Computed values

GaAs, Sb at the Ga position, neutral, defect concentration 1 × 10²⁰ cm⁻³ / HSE06 (partly with r²SCAN force constants) + T-matrix and Boltzmann transport (remark: the same calculation in r2SCAN missed its lab check; rough, as its electronic state depends on the k-points; the force constants are rough) / mode-averaged phonon-defect scattering rate at 0.5 THz with only the interatomic force constants (IFCs) perturbed 1.3 ns⁻¹ / mode-averaged phonon-defect scattering rate at 1 THz with only the interatomic force constants (IFCs) perturbed 250 ns⁻¹ / mode-averaged phonon-defect scattering rate at 1.5 THz with only the interatomic force constants (IFCs) perturbed 180 ns⁻¹ / mode-averaged phonon-defect scattering rate at 2 THz with only the interatomic force constants (IFCs) perturbed 100 ns⁻¹ / mode-averaged phonon-defect scattering rate at 3 THz with only the interatomic force constants (IFCs) perturbed 55 ns⁻¹ / mode-averaged phonon-defect scattering rate at 4 THz with only the interatomic force constants (IFCs) perturbed 7.8 ns⁻¹
monoclinic HfO2 (space group P21/c), Mo on Hf's site, charge +2, no free-carrier scattering, 1e20 defects/cm³ / r²SCAN + T-matrix and Boltzmann transport (remark: this method missed its lab check on dopants that give free carriers; the defect's scattering is probably a little low; the host's anharmonic force constants fit less well than usual) / mode-averaged phonon-defect scattering rate at 1.5 THz with only the interatomic force constants (IFCs) perturbed 1.4 ns⁻¹ / mode-averaged phonon-defect scattering rate at 2 THz with only the interatomic force constants (IFCs) perturbed 6.0 ns⁻¹ / mode-averaged phonon-defect scattering rate at 3 THz with only the interatomic force constants (IFCs) perturbed 34 ns⁻¹ / mode-averaged phonon-defect scattering rate at 4 THz with only the interatomic force constants (IFCs) perturbed 45 ns⁻¹ / mode-averaged phonon-defect scattering rate at 6 THz with only the interatomic force constants (IFCs) perturbed 65 ns⁻¹ / mode-averaged phonon-defect scattering rate at 8 THz with only the interatomic force constants (IFCs) perturbed 83 ns⁻¹